First-principles data

Compound & Symmetry & Case & Functional & Remark & Result \\
\hline
Ba$_{2}$HfNbTe$_{6}$ & #2 & - & r²SCAN & - & ΔH$_{f}$ -1.25 eV/atom \\
SrSnO2 & Pca21 & - & r²SCAN & - & density 5.33 g/cm3; formation energy ΔE$_{cp}$ relative to the most competing phases 37 meV/atom; cohesive energy E$_{c}$ 4.96 eV/atom \\
Mg7Sc5Ti6S24 & P-3m1 & - & r²SCAN & the magnetic order is undecided & net magnetization 0.00 μB/atom \\
Nb$_{6}$Mn$_{6}$BeGeSi$_{2}$As$_{2}$ & #143 & double counting: fixed, bands: r2scan, kelvin: 600 & r²SCAN+DMFT at 600 K with a fixed double counting, paramagnetic & - & paramagnetic DMFT band gap 0.0 eV; largest screened local moment along one axis from paramagnetic DMFT 1.03 μB; maximum DMFT instantaneous local moment √⟨m_z²⟩ 2.26 μB \\
YCo$_{3}$Si & #166 & - & r²SCAN & - & volume 14.0 Å³/atom \\
InRhTiO$_{5}$ & #1 & - & r²SCAN & - & volume 11.7 Å³/atom \\
Sc$_{2}$SnO$_{5}$ & #36 & - & r²SCAN+rVV10 & - & density 4.53 g/cm3; formation energy ΔE$_{cp}$ relative to the most competing phases 58 meV/atom; cohesive energy E$_{c}$ 6.39 eV/atom \\
FeZrF7 & P21/c & - & r²SCAN+U+rVV10 & - & density 4.14 g/cm3; formation energy ΔE$_{cp}$ relative to the most competing phases 16 meV/atom \\
hafnium oxynitrate & #2 & - & r²SCAN+rVV10 & - & ΔH$_{f}$ -1.30 eV/atom \\
Ti3Rh2 & P4/mmm & - & r²SCAN & - & net magnetization 0.00 μB/atom \\
MnFe5 & P63mc & (20-23) surface & r²SCAN & - & surface energy per unit area 2.11 J/m^2 \\
Ti5W3In2 & P4/m & - & r²SCAN & - & volume 17.1 Å³/atom \\